Formula & Symmetry & Method & Result & experimental value \\
\hline
orthorhombic Al2Ta3Si4 & Fddd, no. 70 & r2SCAN meta-GGA & crystal density 8.74 g cm⁻³; decomposition energy (negative if stable) 50 meV per atom; cohesive energy per atom 5.93 eV/atom; density of states at the Fermi energy 0.17 per eV per atom & - \\
Ti5TaOs4 & P4/mmm & r2SCAN meta-GGA & crystal density 12.94 g cm⁻³; decomposition energy (negative if stable) 16 meV per atom; cohesive energy per atom 7.03 eV/atom; density of states at the Fermi energy 0.45 per eV per atom & - \\
face-centered cubic nickel & - & r2SCAN meta-GGA & crystal density 9.27 g cm⁻³; decomposition energy (negative if stable) 0 meV per atom; cohesive energy per atom 4.65 eV/atom; density of states at the Fermi energy 1.18 per eV per atom & density 8.902 g/cm³ (cubic close-packed, 298 K), cohesive energy 4.46 eV per atom (heat of atomization) \\
tetragonal Zn2YNaF8 & I422, no. 97 & r2SCAN meta-GGA & crystal density 4.45 g cm⁻³; decomposition energy (negative if stable) 52 meV per atom; cohesive energy per atom 4.51 eV/atom & - \\